Mg2WPd9 (space group P4/mmm), neutral Vac(Mg) defect, 48-atom cell by r2SCAN meta-GGA -> average outward movement of the atoms coordinating the defect site -0.026 Å, maximum displacement of a host atom from its unrelaxed position 0.042 Å
Zr2S3 (space group P-31c), neutral Vac(Zr) defect (site 1 of 3), 40-atom cell by r2SCAN meta-GGA -> average outward movement of the atoms coordinating the defect site 0.043 Å, maximum displacement of a host atom from its unrelaxed position 0.112 Å
Pt5Zn3 (space group Cmmm), neutral Zn(Pt) defect (site 1 of 3), 32-atom cell by r2SCAN meta-GGA -> average outward movement of the atoms coordinating the defect site -0.014 Å, maximum displacement of a host atom from its unrelaxed position 0.092 Å
ScIn2Al2N5 (space group Cm), neutral Vac(In) defect (site 1 of 2), 30-atom cell by r2SCAN meta-GGA -> average outward movement of the atoms coordinating the defect site 0.108 Å, maximum displacement of a host atom from its unrelaxed position 0.130 Å
In2GaAs3 (space group P21), neutral Ga(In) defect (site 2 of 2), 24-atom cell by r2SCAN meta-GGA -> average outward movement of the atoms coordinating the defect site -0.129 Å, maximum displacement of a host atom from its unrelaxed position 0.144 Å
CdS (space group P63mc), neutral Cd vacancy (site 1 of 2), 32-atom cell by r2SCAN meta-GGA -> average outward movement of the atoms coordinating the defect site -0.002 Å, maximum displacement of a host atom from its unrelaxed position 0.145 Å
Y2IrNi (space group Fm-3m), neutral Vac(Ir) defect, 32-atom cell by r2SCAN meta-GGA -> average outward movement of the atoms coordinating the defect site -0.005 Å, maximum displacement of a host atom from its unrelaxed position 0.029 Å
KNa2BiBr6 (space group R3), neutral Vac(Na) defect (site 2 of 2), 30-atom cell by r2SCAN meta-GGA -> average outward movement of the atoms coordinating the defect site 0.071 Å, maximum displacement of a host atom from its unrelaxed position 0.132 Å
NbW6Mo (space group P4/mmm), neutral Vac(W) defect (site 2 of 3), 32-atom cell by r2SCAN meta-GGA -> average outward movement of the atoms coordinating the defect site -0.008 Å, maximum displacement of a host atom from its unrelaxed position 0.032 Å
Ba2Pt6GaGe (space group R-3m), neutral Ge-on-Pt antisite, 30-atom cell by r2SCAN meta-GGA -> average outward movement of the atoms coordinating the defect site -0.022 Å, maximum displacement of a host atom from its unrelaxed position 0.188 Å
ZrTaIr6 (space group P4/mmm), neutral Zr(Ta) defect, 32-atom cell by r2SCAN meta-GGA -> average outward movement of the atoms coordinating the defect site 0.033 Å, maximum displacement of a host atom from its unrelaxed position 0.035 Å
Cs2CaH4 (space group I4/mmm), neutral Vac(H) defect (1-fold site), 35-atom cell by r2SCAN meta-GGA -> average outward movement of the atoms coordinating the defect site 0.074 Å, maximum displacement of a host atom from its unrelaxed position 0.083 Å
Ti2MnIr2CoAl2 (space group P-4m2), neutral Vac(Ti) defect, 32-atom cell by r2SCAN meta-GGA (remark: doubtful) -> average outward movement of the atoms coordinating the defect site -0.196 Å, maximum displacement of a host atom from its unrelaxed position 0.802 Å
W3Ag (space group Pm-3m), neutral Ag(W) defect, 32-atom cell by r2SCAN meta-GGA -> average outward movement of the atoms coordinating the defect site 0.024 Å, maximum displacement of a host atom from its unrelaxed position 0.059 Å
PdNi7 (space group Fm-3m), neutral Ni(Pd) defect, 32-atom cell by r2SCAN meta-GGA -> average outward movement of the atoms coordinating the defect site -0.044 Å, maximum displacement of a host atom from its unrelaxed position 0.044 Å
Ti2Sn2SSe7 (space group P1), neutral Vac(Se) defect (site 4 of 5), 36-atom cell by rVV10 -> average outward movement of the atoms coordinating the defect site 0.276 Å, maximum displacement of a host atom from its unrelaxed position 0.438 Å
Mn3GaVSe8 (space group R3m), neutral Va(Se) defect (next to 1 Ga, 2 Mn and 1 V), 26-atom cell by DFT (PBEsol) (remark: doubtful) -> average outward movement of the atoms coordinating the defect site -0.110 Å, maximum displacement of a host atom from its unrelaxed position 0.719 Å
RhPdCu6 (space group P4/mmm), neutral Cu vacancy (next to 8 Cu and 4 Pd), 32-atom cell by r2SCAN meta-GGA -> average outward movement of the atoms coordinating the defect site -0.018 Å, maximum displacement of a host atom from its unrelaxed position 0.076 Å
Y2FeZnC (space group P4/mmm), neutral Y(Zn) defect, 30-atom cell by r2SCAN meta-GGA -> average outward movement of the atoms coordinating the defect site 0.134 Å, maximum displacement of a host atom from its unrelaxed position 0.141 Å
Mg3CdZn3O7 (space group Cm), neutral Cd(Mg) defect (site 1 of 3), 28-atom cell by r2SCAN meta-GGA -> average outward movement of the atoms coordinating the defect site 0.192 Å, maximum displacement of a host atom from its unrelaxed position 0.216 Å
K2NaBi (space group P63/mmc), neutral Vac(K) defect, 32-atom cell by r2SCAN meta-GGA -> average outward movement of the atoms coordinating the defect site -0.151 Å, maximum displacement of a host atom from its unrelaxed position 0.521 Å
YSc3Ni4 (space group R-3m), neutral Y vacancy, 32-atom cell by r2SCAN meta-GGA -> average outward movement of the atoms coordinating the defect site -0.053 Å, maximum displacement of a host atom from its unrelaxed position 0.193 Å
BiTeS2O (space group P4/nmm), neutral Vac(Bi) defect, 40-atom cell by r2SCAN meta-GGA -> average outward movement of the atoms coordinating the defect site 0.228 Å, maximum displacement of a host atom from its unrelaxed position 0.229 Å
CrAu2 (space group I4/mmm), neutral Au(Cr) defect, 24-atom cell by r2SCAN meta-GGA -> average outward movement of the atoms coordinating the defect site 0.033 Å, maximum displacement of a host atom from its unrelaxed position 0.037 Å